| crystal | symmetry | system | method | electron affinity [eV] |
|---|---|---|---|---|
| CsFe3(SeO3)2F6 | P-3m1 | (11-22) surface, ending in O over half a plane of F, O, half a plane of Se, Fe, half a plane of F, F, O, O, CsFe and O, from the bulk band edges | DFT-HSE06 | 4.83 |